Calculated properties

LaYAl2O6 (space group R32, no. 155), (0001) biaxial strain, ε_∥ = +1.6%, ε_⊥ = 0 by DFT-PBEsol → energy relative to the unstrained cell 8.132 meV/atom, mean in-plane stress, positive in tension 7.638 GPa
SnPbSe2 (space group Pmn21, no. 31) by DFT-PBE (remark: doubtful: it includes the strain energy of another functional's geometry) → energy of formation -0.46 eV/atom